formula	space group	case	theory	remark	result
diamond (C)	-	W at an interstitial site, charge state q = 0	PBEsol (partly with r2SCAN force constants) + T-matrix and Boltzmann transport	the same calculation in r2SCAN missed its lab check; from a small supercell, whose images affect the defect strongly	lattice thermal conductivity at 300 K (1e17 defects/cm³) 2270 W/(m K); lattice thermal conductivity at 300 K (1e18 defects/cm³) 2030 W/(m K); lattice thermal conductivity at 300 K (1e19 defects/cm³) 1230 W/(m K); lattice thermal conductivity at 300 K (1e20 defects/cm³) 341 W/(m K)
ZnInGaO4	R3m	H at an interstitial site, ordered host, defect charge +1, carrier scattering of phonons omitted, direction-averaged	PBEsol (partly with r2SCAN force constants) + T-matrix and Boltzmann transport	the same calculation in r2SCAN missed its lab check on dopants that give free carriers; the defect's scattering is probably a little low; the real, disordered material conducts heat much less well; rough, as an atom is too loosely held to be harmonic	lattice thermal conductivity at 300 K (1e17 defects/cm³) 23.2 W/(m K); lattice thermal conductivity at 300 K (1e18 defects/cm³) 23.1 W/(m K); lattice thermal conductivity at 300 K (1e19 defects/cm³) 21.9 W/(m K); lattice thermal conductivity at 300 K (1e20 defects/cm³) 16.8 W/(m K); lattice thermal conductivity at 300 K (1e21 defects/cm³) 8.83 W/(m K)
4H-SiC	-	Zn replacing Si, 4H phase, Si h-site, charge q = 0, 2 unpaired spins, isotropic average	r2SCAN + T-matrix and Boltzmann transport	this method missed its lab check; leaves out scattering by the defect's spin or reorientation; rough, as its electronic state depends on the k-points	lattice thermal conductivity at 300 K (1e17 defects/cm³) 426 W/(m K); lattice thermal conductivity at 300 K (1e18 defects/cm³) 405 W/(m K); lattice thermal conductivity at 300 K (1e19 defects/cm³) 321 W/(m K); lattice thermal conductivity at 300 K (1e20 defects/cm³) 173 W/(m K)
cubic GaAs	-	Te replacing As, defect charge +1, concentration 1e20 cm⁻³, carrier-phonon scattering not included	HSE06 (partly with r2SCAN force constants) + T-matrix and Boltzmann transport	the same calculation in r2SCAN missed its lab check on dopants that give free carriers; the defect's scattering is probably a little low	lattice thermal conductivity at 300 K (with only the defect's force-constant change) 40.3 W/(m K)
wurtzite AlN	P63mc	interstitial P, charge -1, no free-carrier scattering, averaged over directions	PBEsol (partly with r2SCAN force constants) + T-matrix and Boltzmann transport	the same calculation in r2SCAN missed its lab check on dopants that give free carriers; the defect's scattering is probably a little low; rough, as it's largely extrapolated to long waves	lattice thermal conductivity at 300 K (1e21 defects/cm³) 21.8 W/(m K)
diamond cubic Si	Fd-3m	substitutional Co atom, defects of charge +1, ignoring scattering from mobile carriers	HSE06 (partly with r2SCAN force constants) + T-matrix and Boltzmann transport	the same calculation in r2SCAN missed its lab check on dopants that give free carriers; from a small supercell, whose images affect the defect strongly	lattice thermal conductivity at 300 K (1e17 defects/cm³) 173 W/(m K); lattice thermal conductivity at 300 K (1e18 defects/cm³) 170 W/(m K); lattice thermal conductivity at 300 K (1e19 defects/cm³) 150 W/(m K); lattice thermal conductivity at 300 K (1e20 defects/cm³) 94.7 W/(m K); lattice thermal conductivity at 300 K (1e21 defects/cm³) 39.5 W/(m K)
α-Al2O3	-	Au replacing Al, direction-averaged, q = +2, n_def = 1e20 cm⁻³, carrier-phonon scattering not included	r2SCAN + T-matrix and Boltzmann transport	this method missed its lab check on dopants that give free carriers; may not be converged in the phonon mesh	lattice thermal conductivity at 300 K (with only the defect's mass change) 27.6 W/(m K)
beta-Si3N4	-	Na replacing Si, defect charge -3, concentration 1e20 cm⁻³, carrier-phonon scattering not included	PBEsol (partly with r2SCAN force constants) + T-matrix and Boltzmann transport	the same calculation in r2SCAN missed its lab check on dopants that give free carriers; the defect's scattering is probably a little low; this method makes the pure crystal's conductivity far too high	lattice thermal conductivity at 300 K (perpendicular to c) 40.4 W/(m K); lattice thermal conductivity at 300 K (along c) 72.9 W/(m K)
hexagonal GaN	-	Gd replacing Ga, electrically neutral, 1x10^20 defects/cc	r2SCAN + T-matrix and Boltzmann transport	this method missed its lab check	lattice thermal conductivity at 300 K (perpendicular to c) 97.5 W/(m K); lattice thermal conductivity at 300 K (along c) 95.1 W/(m K)
wurtzite ZnO	P63mc	Sn on Zn's site, charge +2, no free-carrier scattering, 1e20 defects/cm³, averaged over directions	PBEsol (partly with r2SCAN force constants) + T-matrix and Boltzmann transport	the same calculation in r2SCAN missed its lab check on dopants that give free carriers; the defect's scattering is probably a little low; the change in the bonds probably reaches beyond the atoms calculated	lattice thermal conductivity at 300 K (with only the defect's force-constant change) 35.5 W/(m K)
MgO	Fm-3m	As replacing Mg, defect charge +1, concentration 1e20 cm⁻³, carrier-phonon scattering not included	HSE06 (partly with r2SCAN force constants) + T-matrix and Boltzmann transport	the same calculation in r2SCAN missed its lab check on dopants that give free carriers; the defect's scattering is probably a little low	lattice thermal conductivity at 300 K (with only the defect's force-constant change) 48.2 W/(m K)
zinc-blende GeSi	F-43m	Ta on Ge's site, ordered model, charge -1, 2 unpaired electrons, no free-carrier scattering, 1e20 defects/cm³	PBEsol (partly with r2SCAN force constants) + T-matrix and Boltzmann transport	the same calculation in r2SCAN missed its lab check on dopants that give free carriers; leaves out scattering by the defect's spin or reorientation; from a small supercell, whose images affect the defect strongly; the real, disordered material conducts heat much less well	lattice thermal conductivity at 300 K (free paths limited by boundaries to 20 nm) 6.52 W/(m K); lattice thermal conductivity at 300 K (free paths limited by boundaries to 100 nm) 12.0 W/(m K); lattice thermal conductivity at 300 K (free paths limited by boundaries to 1000 nm) 19.4 W/(m K)
bixbyite In2O3	Ia-3	La on In's site, C2-symmetric In site, neutral	PBEsol (partly with r2SCAN force constants) + T-matrix and Boltzmann transport	the same calculation in r2SCAN missed its lab check	lattice thermal conductivity at 300 K (1e17 defects/cm³) 12.8 W/(m K); lattice thermal conductivity at 300 K (1e18 defects/cm³) 12.8 W/(m K); lattice thermal conductivity at 300 K (1e19 defects/cm³) 12.6 W/(m K); lattice thermal conductivity at 300 K (1e20 defects/cm³) 11.4 W/(m K); lattice thermal conductivity at 300 K (1e21 defects/cm³) 7.80 W/(m K)
zincblende BP	F-43m	C replacing B, defects of charge +1, ignoring scattering from mobile carriers	PBEsol (partly with r2SCAN force constants) + T-matrix and Boltzmann transport	the same calculation in r2SCAN missed its lab check on dopants that give free carriers	lattice thermal conductivity at 300 K (1e17 defects/cm³) 495 W/(m K); lattice thermal conductivity at 300 K (1e18 defects/cm³) 495 W/(m K); lattice thermal conductivity at 300 K (1e19 defects/cm³) 492 W/(m K); lattice thermal conductivity at 300 K (1e20 defects/cm³) 466 W/(m K); lattice thermal conductivity at 300 K (1e21 defects/cm³) 340 W/(m K)